{"formula": "BaSrCu2S2F2", "sg": "#99", "case": "+2.4% [110]/[001] shear strain", "xc": "HSE06", "theoretical smallest direct gap [eV]": 2.900}
{"formula": "Cu3TaS2Te2", "sg": "Cmm2", "xc": "r2SCAN", "theoretical smallest direct gap [eV]": 1.850}
{"formula": "Ga2AlPAs2", "sg": "Imm2", "xc": "RS-DDH", "theoretical smallest direct gap [eV]": 1.850}
{"formula": "RbLiCd3O4", "sg": "#8", "case": "uniaxial [010] strain of -0.5%", "xc": "GW (G0W0@HSE06)", "theoretical smallest direct gap [eV]": 2.340}
{"formula": "SnC2N2O2", "sg": "#2", "xc": "HISS", "theoretical smallest direct gap [eV]": 5.090}
{"formula": "ordered AlP0.25As0.75", "sg": "#25", "case": "uniaxial ε_[001] = -4.5%, ε⊥ = 0", "xc": "r2SCAN", "theoretical smallest direct gap [eV]": 1.430}
{"formula": "indium gallium zinc oxide", "sg": "#160", "case": "uniaxial [1-100] strain of -1.5%", "xc": "HSE06", "theoretical smallest direct gap [eV]": 2.974, "observed": "unstrained InGaZnO4 (R-3m): band gap = 3.5 eV (single crystal)"}
{"formula": "LuTaS4", "sg": "#15", "case": "uniaxial [001] strain of +0.5%", "xc": "HSE06", "theoretical smallest direct gap [eV]": 1.405, "energy relative to the unstrained cell [meV/atom]": 0.221, "uniaxial stress, positive in tension [GPa]": 0.672}